At the r2SCAN+rVV10 level, CaAl2TaS6 [P2/m] shows a net moment of 0.0 μB per atom.